First-principles data

rev-vdW-DF2 run on reaction of adsorbed Mo(CO)6 with adsorbed O to give adsorbed Mo(CO)5 and adsorbed CO2 on Mo(321) pre-covered with 10.8 O atoms per nm², A = 1.67 nm² (remark: the barrier may be too high, as the path starts above the reactants' lowest state) finished: d(Mo–C) at the transition state for the bond being cleaved = 2.74 Å, d(C–O) at the transition state for the incipient bond = 1.22 Å, TS imaginary mode frequency with a frozen slab (absolute value) = 160 1/cm, transition-state net Bader charge of the adsorbate = -1.46 e, zero-point energy contribution to the forward activation barrier = -0.02 eV